monoclinic F1 H2 K2 Na1 [#8] (under biaxial strain of -2.4% in the (001) plane) was studied in DFT-PBEsol, where its E(ε) − E(0) equals 3.301 meV/atom and its average of the two in-plane principal stresses (tension taken as positive) equals -1.256 GPa.
Within DFT-r2SCAN, rhombohedral Al1 In2 N4 Sc1 [#166] (under biaxial strain of +3.6% in the (0001) plane) is found to have an E(ε) − E(0) of 40.18 meV/atom and an average of the two in-plane principal stresses (tension taken as positive) of 15.21 GPa.
Within PET-OMat-S (machine-learned potential), MgZnPb2As4 [I-4] (+2.4% uniaxial strain along [100]) is found to have an E(ε) − E(0) of 1.690 meV/atom and a uniaxial stress σ (positive in tension) of 0.782 GPa.
Within DFT-r2SCAN, orthorhombic As1 Ba1 F1 [#63] (under biaxial strain of +1% in the (001) plane) is found to have an E(ε) − E(0) of 1.479 meV/atom and an average of the two in-plane principal stresses (tension taken as positive) of 0.991 GPa.
trigonal Si3 Sn1 [#156] (-2% uniaxial strain parallel to [0001]) was studied in DFT-r2SCAN, where its E(ε) − E(0) equals 5.389 meV/atom and its uniaxial stress σ (positive in tension) equals -3.680 GPa.
rhombohedral Al4 As1 P2 Sb1 [#160] (under biaxial strain of +1.5% in the (0001) plane) was studied in PET-OMAD-S (machine-learned potential), where its E(ε) − E(0) equals 4.398 meV/atom and its average of the two in-plane principal stresses (tension taken as positive) equals 2.017 GPa.
rhombohedral Al1 As4 In4 P1 [#160] (-1% uniaxial strain parallel to [112̄0]) was studied in PET-OMat-S (machine-learned potential), where its E(ε) − E(0) equals 0.659 meV/atom and its uniaxial stress σ (positive in tension) equals -0.766 GPa.
Within PET-OMat-S (machine-learned potential), trigonal Mg₂SiO₄ (magnesium orthosilicate) [#164] (+3.6% strain along the [112̄0] axis, no transverse cell relaxation) is found to have an E(ε) − E(0) of 6.236 meV/atom and a uniaxial stress σ (positive in tension) of 4.890 GPa.
Within DFT-HSE06, triclinic Cs1 F6 Ga1 Sn1 [#1] (-3.6% uniaxial strain parallel to [001]) is found to have an E(ε) − E(0) of 1.190 meV/atom and a uniaxial stress σ (positive in tension) of -0.539 GPa.
Within DFT (LDA), cubic Al1 Hf1 Ir1 Ru1 [#216] (-1% uniaxial strain parallel to [111]) is found to have an E(ε) − E(0) of 1.479 meV/atom and a uniaxial stress σ (positive in tension) of -3.518 GPa.
orthorhombic As1 Mg2 Ni4 P3 [#38] (+1.8% [100]/[001] shear strain) was studied in MACE-MPA-0 (machine-learned potential), where its E(ε) − E(0) equals 0.026 meV/atom and its shear stress σ_s equals 0.051 GPa.
B19 VPt [Pmma] (+1.5% uniaxial strain along [001]) was studied in MEAM (force field), where its E(ε) − E(0) equals 3.272 meV/atom and its uniaxial stress σ (positive in tension) equals 4.685 GPa.
Within PET-OMat-S+D3(BJ) (machine-learned potential), ScO2 [C2/m] (+3% uniaxial strain along [100]) is found to have an E(ε) − E(0) of 6.823 meV/atom and a uniaxial stress σ (positive in tension) of 7.042 GPa.
tetragonal H2 Se1 Sr2 [#139] (+4.5% [110]/[001] shear strain) was studied in optB88-vdW, where its E(ε) − E(0) equals 2.279 meV/atom and its shear stress σ_s equals 0.812 GPa.
rock-salt NaF [Fm-3m] (+3% biaxial strain in the (111) plane) was studied in DFT-PBEsol, where its E(ε) − E(0) equals 5.467 meV/atom and its average of the two in-plane principal stresses (tension taken as positive) equals 2.534 GPa.
zincblende zinc sulphide (+4.5% [110]/[001] shear strain) was studied in r2SCAN+D3(BJ)-ATM, where its E(ε) − E(0) equals 6.166 meV/atom and its shear stress σ_s equals 2.269 GPa.